Simulation summary

trisilylamine adsorbed on hydroxylated wurtzite ZnO(10-10), with 3.0 terminal OH, 3.0 bridging OH and 3.0 H2O per nm², coverage 0.75 per nm², reacted: split into Si3NOH9 (with OH from the surface, unbound) and H (on Zn), 1 Si-H bond opened by HSE06-D3//r²SCAN+rVV10 (remark: not checked against measurements; other products may be lower) -> reactive adsorption energy from the gas (negative if exothermic) -1.08 eV
otherwise bare (001) surface of tetragonal β-Mo2N-type W2N with adsorbed AlCl3, coverage 0.68 per nm², reacted: split into AlCl2 (on W) and Cl (on W), 1 Al-Cl bond opened by r²SCAN+rVV10 (remark: this method missed its lab check; counts from the monomer, though the vapour can be largely dimers; the surface is metastable, as it has a lower form; other products may be lower) -> reactive adsorption energy from the gas (negative if exothermic) -3.99 eV
HBr on clean Cu(100), coverage 0.99 per nm², reacted: split into Br (on Cu) and H (on Cu), 1 Br-H bond opened by vdW-DF2 (remark: the same calculation in r2SCAN+rVV10 missed its lab check; other products may be lower) -> reactive adsorption energy from the gas (negative if exothermic) -1.13 eV
COS on α-cristobalite SiO2(101) with 2.4 trimethylsiloxy and 2.4 OH groups per nm², coverage 0.61 per nm², reacted: C2H3SO (with CH3 from the surface, on Si) by HSE06-D3//r²SCAN+rVV10 (remark: not checked against measurements; one of several forms of this termination; other products may be lower) -> reactive adsorption energy from the gas (negative if exothermic) -0.93 eV
H2O adsorbed on bare monoclinic ZrO2(-111), coverage 0.75 per nm², reacted: split into OH (on Zr) and H (on O), 1 O-H bond opened by r²SCAN+rVV10 (remark: other products may be lower) -> reactive adsorption energy from the gas (negative if exothermic) -1.52 eV
AlMe2(OiPr) adsorbed on bare Rh(111), coverage 1.01 per nm², reacted: split into AlC4H10O (on Rh) and CH3 (on Rh), 1 Al-C bond opened by r²SCAN+rVV10 (remark: this method missed its lab check; counts from the monomer, though the vapour can be largely dimers; other products may be lower) -> reactive adsorption energy from the gas (negative if exothermic) -2.92 eV
substrate-free MoS2 monolayer with sulfur vacancies on 1/16 of its top-face S sites and adsorbed ClF3, coverage 0.72 per nm², reacted: split into F2Cl (unbound) and F (on Mo), 1 Cl-F bond opened by rev-vdW-DF2//r²SCAN+rVV10 (remark: not checked against measurements; other products may be lower) -> reactive adsorption energy from the gas (negative if exothermic) -3.88 eV
ClF3 adsorbed on bare Mo(110), coverage 0.89 per nm², reacted: split into Cl (on Mo) and 3 × F (on Mo), 3 Cl-F bonds opened by r²SCAN+rVV10 (remark: this method missed its lab check) -> reactive adsorption energy from the gas (negative if exothermic) -13.94 eV
NF3 on the TiN(111) surface with a full monolayer of O substituting for the next N layer, coverage 1.08 per nm², reacted: split into NF2 (on Ti) and F (on Ti), 1 F-N bond opened by r²SCAN+rVV10 (remark: not checked against measurements; an idealized termination; other products may be lower) -> reactive adsorption energy from the gas (negative if exothermic) -3.12 eV
AlMe2Cl adsorbed on W(110), with half a layer of O in threefold hollows (2×1), coverage 0.88 per nm², reacted: split into AlCH3Cl (on O) and CH3 (on W), 1 Al-C bond opened by vdW-DF2 (remark: not checked against measurements; counts from the monomer, though the vapour can be largely dimers; other products may be lower) -> reactive adsorption energy from the gas (negative if exothermic) -1.51 eV
SiCl4 adsorbed on bare InP(110), coverage 0.68 per nm², reacted: split into SiCl3 (on P) and Cl (on In), 1 Si-Cl bond opened by ωB97M-V//r²SCAN+rVV10 (remark: the same calculation in r2SCAN+rVV10 missed its lab check; other products may be lower) -> reactive adsorption energy from the gas (negative if exothermic) -1.61 eV
atomic N adsorbed on a-Al2O3 with 7.2 OH nm⁻², coverage 0.90 per nm², reacted: NH (with H from the surface, on O) by ωB97M-V//r²SCAN+rVV10 (remark: not checked against measurements; one small patch, and a learned potential made the glass; the surface is metastable, as it has a lower form; other products may be lower) -> reactive adsorption energy from the gas (negative if exothermic) -2.06 eV
AlCl3 adsorption on Si(100)-2×1 with a single F on each atom of every dimer, coverage 0.85 per nm², reacted: split into AlFCl2 (with F from the surface, on F) and Cl (on Si), 1 Al-Cl bond opened by HSE06-D3//r²SCAN+rVV10 (remark: not checked against measurements; counts from the monomer, though the vapour can be largely dimers; other products may be lower) -> reactive adsorption energy from the gas (negative if exothermic) -1.30 eV
trisilylamine adsorbed on bare Cu2O(111), coverage 0.81 per nm², reacted: split into Si3NH8 (on Cu and O) and H (on Cu), 1 Si-H bond opened by rev-vdW-DF2//r²SCAN+rVV10 (remark: not checked against measurements; the surface is metastable, as it has a lower form; other products may be lower) -> reactive adsorption energy from the gas (negative if exothermic) -2.53 eV
BuPO3H2 adsorbed on bare RuO2(110), coverage 0.85 per nm², reacted: split into C4H10PO3 (on Ru) and H (on O), 1 O-H bond opened by rev-vdW-DF2 (remark: the same calculation in r2SCAN+rVV10 missed its lab check; other products may be lower) -> reactive adsorption energy from the gas (negative if exothermic) -3.52 eV
trisilylamine adsorbed on bare cubic TaN(100), distorted, coverage 0.65 per nm², reacted: split into SiH2 (on N and Ta), 3 × H (on Ta) and Si2NH4 (on N and Ta), 3 Si-H and 1 Si-N bonds opened by r²SCAN+rVV10 (remark: this method missed its lab check; the thin slab distorts; the surface is metastable, as it has a lower form; other products may be lower) -> reactive adsorption energy from the gas (negative if exothermic) -4.04 eV